{"compound": "dissociation step *CCHC(C)CHC → *CCHCCHC + *C on the (10-11) facet of Ru", "method": "harmonic transition-state theory on optB88-vdW//rev-vdW-DF2", "remark": "the same calculation in rev-vdW-DF2 missed its lab check on barriers", "log10 of the rate constant of the forward reaction in s⁻¹ at 200 °C": -3.4, "log10 of the rate constant of the forward reaction in s⁻¹ at 300 °C": -0.4, "log10 of the rate constant of the forward reaction in s⁻¹ at 400 °C": 1.7, "log10 of the site-normalized backward rate constant in s⁻¹ at unit coverages, 300 °C": -1.8}
{"compound": "free pair of neutral nitrogen and rhenium atoms", "system": "lowest electronic state found, relative to the separate atoms", "method": "scalar-relativistic ωB97M-V", "remark": "not checked against measurements", "V(r = 0.5 Å) [eV]": 782.5, "V(r = 0.6 Å) [eV]": 430.0, "V(r = 0.7 Å) [eV]": 240.8}
{"compound": "the reaction OOH* → O2* + H* on W(110)", "method": "rev-vdW-DF2", "remark": "not checked against measurements", "reaction energy relative to isolated adsorbed species, without coadsorbate interactions [eV]": 0.21}
{"compound": "pristine Cu(111) compared to a-TiO2 with a surface OH density of 4.1 per nm²", "system": "initial uptake of tetrakis(tert-butoxo)hafnium with no inhibitor, precursor at 10 Pa", "method": "transition-state theory on r2SCAN+rVV10 (no better than guessing on published processes)", "remark": "this method missed its lab check on sticking probabilities; first steps on ideal surfaces, not a film's selectivity; one patch of a glass that a learned potential made; this approach missed its lab check on selectivity; uptake on TiO2 may be too high", "log10 of the uptake selectivity for Cu(111) over TiO2 (ratio of rates) at 150 °C": 0.0, "log10 of the uptake selectivity for Cu(111) over TiO2 (ratio of rates) at 250 °C": -1.0}
{"compound": "InGaZnO4", "space_group": "P2/m, monoclinic", "system": "Sn_{Ga}-N_{O} pair, Ga and Zn ordered in rows, charge +1, spin 1/2, on the O site with 2 Ga and 2 Zn at a mean 2.03 Å, about C1 symmetry", "method": "DD-PBE0 on HSE06 geometries", "summed spin population Σρ(Ga) [electrons]": -0.01, "summed spin population Σρ(In) [electrons]": 0.00, "summed spin population Σρ(N) [electrons]": 0.83, "summed spin population Σρ(O) [electrons]": 0.16, "summed spin population Σρ(Sn) [electrons]": -0.01, "summed spin population Σρ(Zn) [electrons]": 0.02}
{"compound": "initially bare rutile TiO2(110) surface at HBr coverage of 5.2 nm⁻²", "system": "removal of one surface atom as H2O(g), 1.15 nm² cell", "method": "HSE06//r2SCAN+rVV10", "remark": "not checked against measurements; an upper bound; its electronic state is in doubt; sensitive to the slab's thickness", "E_rem, lowest value among the sites found, any ligands sourced from the surface [eV]": 1.42}
{"compound": "atomic H adsorbed on InP(100)-(2×2), ending in P dimers with one H each", "system": "coverage 0.72 per nm²", "method": "r2SCAN+rVV10", "remark": "a self-trapped state could be lower; the gap nearly closes, so it's sensitive to the cell and method", "E_def,surf [eV]": 0.51, "interaction term of the adsorption energy, with adsorbate and surface in their deformed geometries [eV]": -2.13, "nonlocal correlation contribution to the adsorption energy (dispersion) [eV]": -0.03, "ΔZPE of adsorption [eV]": 0.22, "highest harmonic vibrational frequency of the adsorbate [cm-1]": 2366}
{"compound": "monoclinic HfO2", "space_group": "P21/c", "system": "Mg on Hf's site next to interstitial H, charge -1, C1 symmetry, local vibrational mode: the 3rd highest of 3, a bend or wag of H across its bond to O", "method": "HSE06 at r2SCAN's lattice", "remark": "its lab check passed, but had no case like this; may lie within the host's longitudinal optical band", "wave number within the harmonic approximation [cm-1]": 840}
{"compound": "the reaction N(CH3)2* → CH3NCH2* + H* on Ni/Si-terminated NiSi(111)", "method": "rev-vdW-DF2", "d_TS(C-H), breaking bond [angstrom]": 1.77, "modulus of the imaginary harmonic frequency of the transition structure on a rigid slab [cm-1]": 530, "transition-state net Bader charge of the adsorbate [e]": -0.78, "zero-point energy correction to the forward activation energy [eV]": -0.13}
{"compound": "Rh(CH2CHCH2)(CO)2* + H* -> Rh(CO)2* + CH3CHCH2* on Rh (111)", "method": "rev-vdW-DF2", "remark": "this method missed its lab check; DFT didn't follow the whole path", "activation barrier from reactants adsorbed at infinite separation [eV]": 1.15}
{"compound": "amorphous SiO2 with 4.1×10¹⁴ OH/cm²", "system": "reaction O-H* + ZnEt2 → O-ZnEt* + C2H6 (ZnEt2 = diethylzinc) at a full inhibitor layer of (dimethylamino)trimethylsilane (bound by SiMe3(NMe2) + H* → SiC3H9* + C2H7N; 2.8 per nm²), less one molecule per cell,, 1.45 nm² cell, gas at 10 Pa", "method": "transition-state theory on r2SCAN+rVV10", "remark": "not checked against measurements; one patch of a glass that a learned potential made; the slab has a lower form; with estimated vibrations", "base-10 logarithm of the product desorption rate constant in s⁻¹ at 250 °C": 11.4, "log10 of the reactive sticking coefficient at 250 °C": -6.4}
{"compound": "Nb", "system": "V_{Nb}-W_{Nb} pair, in the lowest form on its migration path", "method": "DFT-PBEsol", "remark": "a rival form or path lies close; this method missed its lab check", "P_min, lowest principal value of the elastic dipole tensor P_ij (P > 0 for expansion) [eV]": -11.3, "second-largest principal component of the elastic dipole tensor (positive if the defect expands the lattice) [eV]": -11.3, "elastic dipole tensor, max. principal value (> 0 for expansion) [eV]": -11.0}
{"compound": "free pair of neutral gallium and palladium atoms", "system": "lowest electronic state found, relative to the separate atoms", "method": "scalar-relativistic CCSD(T)", "remark": "not checked against measurements", "V(r = 1.3 Å) [eV]": 36.45, "V(r = 1.4 Å) [eV]": 21.56, "V(r = 1.5 Å) [eV]": 12.19, "V(r = 1.6 Å) [eV]": 6.274, "V(r = 1.8 Å) [eV]": 0.243, "V(r = 2 Å) [eV]": -1.946}
{"compound": "gas-phase reaction Nb(vinyl)F4 → NbF4 + vinyl", "method": "a collision-limit estimate on CCSD(T)//PBE0-D3(BJ)", "remark": "not checked against measurements", "maximum possible log10 k∞ at 200 °C, k∞ in s⁻¹": -10.5, "maximum possible log10 k∞ at 300 °C, k∞ in s⁻¹": -5.3, "maximum possible log10 k∞ at 400 °C, k∞ in s⁻¹": -1.7}
{"compound": "gas-phase dissociative electron attachment e⁻ + GeMe3(SiH3) → GeMe3⁻ + SiH3", "method": "r2SCAN-D4//ωB97X-D3(BJ)", "remark": "not checked against measurements", "thermochemical threshold at 0 K [eV]": 1.83}
{"compound": "polar orthorhombic (Pca21) ZrO2 with Sr on 3.12% of the cation sites and compensating vacancies on 1.56% of the O sites", "system": "(001) film at +1% biaxial strain, one quasi-random Zr31SrO63 cell", "method": "r2SCAN+rVV10", "crystal volume per cation-sublattice site [Å3]": 34.63, "mean polar off-site displacement of the anion sublattice from fluorite [angstrom]": 0.271, "mean in-plane stress (tensile positive) [GPa]": 4.1}
{"compound": "AlAs", "space_group": "F-43m, cubic", "system": "(111) ISF", "method": "LDA on r2SCAN geometries", "electron potential-energy step across the fault, towards the cation face [eV]": 0.046}
{"compound": "gas-phase reaction TeH(SiMe3) → Te + SiHMe3", "method": "ωB97M-V//PBE0-D3(BJ)", "remark": "not checked against measurements; spin-orbit coupling is treated only roughly", "enthalpy of reaction at 298 K [kJ mol⁻¹]": 160.8, "ΔG_r at 298 K and 1 bar [kJ mol⁻¹]": 129, "ΔG_r at 500 K and 1 bar [kJ mol⁻¹]": 107, "ΔG_r at 700 K and 1 bar [kJ mol⁻¹]": 86}
{"compound": "amorphous Ta2O5 with 4.7 OH per nm²", "system": "reaction [C5H13O2Si]* + Ru(tmm)(CO)3 → [C5H13O2Si]Ru(tmm)(CO)2* + CO (Ru(tmm)(CO)3 = tricarbonyl(trimethylenemethane)ruthenium) at a full inhibitor layer of trimethoxy(propyl)silane (bound by Si(nPr)(OMe)3 + H* → SiC5H13O2* + CH4O; 1.6 per nm²), less one molecule per cell,, 1.27 nm² cell, gas at 10 Pa", "method": "transition-state theory on rev-vdW-DF2//r2SCAN+rVV10", "remark": "not checked against measurements; an unconfirmed saddle; one patch of a glass that a learned potential made; the slab has a lower form; with estimated vibrations", "lg(r_net / s⁻¹) per site, competing pathways excluded, T = 150 °C": -17.7, "lg(r_net / s⁻¹) per site, competing pathways excluded, T = 250 °C": -14.5, "lg(r_net / s⁻¹) per site, competing pathways excluded, T = 350 °C": -12.3}
{"compound": "single Ta-for-Sc substitution 0.2 Å under the mixed Al–Sc termination of Al3Sc(111)", "method": "BEEF-vdW on rescaled rev-vdW-DF2 geometries", "remark": "the same calculation in rev-vdW-DF2 missed its lab check on pure metals", "Ta-for-Sc substitution energy vs. solid tantalum and scandium [eV]": 0.55, "segregation energy relative to the equivalent site 4.9 Å below the surface (negative if this site is favored) [eV]": -0.31}
{"compound": "zinc-blende AlP", "space_group": "F-43m, cubic", "system": "Ga_{Al}, neutral, 1e20 defects/cm³", "method": "PBEsol (partly with r2SCAN force constants) + T-matrix and Boltzmann transport", "remark": "the same calculation in r2SCAN missed its lab check", "κ_L (300 K, defect mass perturbation only) [W/mK]": 53.7, "κ_L (300 K, defect IFC perturbation only) [W/mK]": 81.8}
{"compound": "Pt", "space_group": "Fm-3m", "system": "cleavage through a sheet of Ru on Pt sites in the (111) plane, 3.72 Ru per nm² or 1 per 4 primitive cells of the plane, neutral cell, cut between atomic planes 2.27 Å apart, with Ru on the relaxed surface after cleaving", "method": "DFT-r2SCAN", "remark": "a lower, probably false magnetic state was set aside", "WF (of the face with Ru) [eV]": 5.61}
{"compound": "SnO2 (P42/mnm) with a substitutional tungsten concentration of 1.1×10²¹ cm⁻³ (4.17% of the tin positions)", "system": "periodic array of neutral dopants, at the undoped r2SCAN lattice, no spin-orbit coupling", "method": "TASK on r2SCAN geometries", "remark": "not checked against measurements; dopant states pin the Fermi level, so the carrier count is an estimate", "cell volume times rms matrix element of the dopant potential between conduction states separated by 0.65 Å⁻¹ and lying 1.50 eV from the band edge [eV Å³]": 61}
{"compound": "gaseous Sc(SiH2Br)Br2", "method": "ωB97X-D3(BJ)", "dipole moment [D]": 2.56}